Simulation summary

compound	system	method	remark	molecular adsorption energy (negative if bound) [eV]
amorphous SiO₂ surface with an OH density of 4.1 nm⁻²	tricarbonyl(trimethylenemethane)ruthenium adsorbed on a full inhibitor layer of methanesulfonic acid (bound by MeSO3H + OH* → CH3SO3* + H2O; 3.4 per nm²), less one molecule per cell,, surface cell area 1.45 nm²	HSE06-D3(BJ)//r²SCAN+rVV10	not checked against measurements; one patch of a glass that a learned potential made; the slab has a lower form	-0.89
bare (110) face of tungsten	tetrakis(dimethylamido)zirconium adsorbed on a full inhibitor layer of aniline (bound by aniline → C6H6N* + ½ H2; 2.0 per nm²), surface cell area 1.48 nm²	r²SCAN+rVV10	not checked against measurements; its electronic state is in doubt	-1.02
amorphous Al2O3 with 7.2 OH per nm²	bis(ethylcyclopentadienyl)ruthenium adsorbed on a full inhibitor layer of acetylacetone (enol) (bound by Hacac + OH* → C5H7O2* + H2O; 3.6 per nm²), less one molecule per cell,, 1.11 nm² cell	optB88-vdW//r²SCAN+rVV10	not checked against measurements; one patch of a glass that a learned potential made; the slab has a lower form	-0.95
NH₂/NH-terminated amorphous Si₃N₄ (4.3 NH₂/nm², 4.3 NH/nm²)	bis(2,4-dimethylpentadienyl)ruthenium adsorbed on a full inhibitor layer of acetic acid (bound by AcOH + NH2* → C2H3O2* + NH3; 4.3 per nm²), surface cell area 1.16 nm²	ωB97M-V//r²SCAN+rVV10	not checked against measurements; one patch of a glass that a learned potential made; the slab has a lower form	-0.95
bare (0001) face of ruthenium	RuO4 adsorbed on a full inhibitor layer of butanal (bound by butanal → C4H7O* + ½ H2; 3.8 per nm²), less one molecule per cell,, surface cell area 1.57 nm²	r²SCAN+rVV10	not checked against measurements	-4.34
bare Cu(111)	methoxo(methyl)bis(methylcyclopentadienyl)hafnium adsorbed on a full inhibitor layer of ethanol (bound by EtOH → C2H5O* + ½ H2; 4.7 per nm²), 1.48 nm² cell	r²SCAN+rVV10	not checked against measurements	-0.64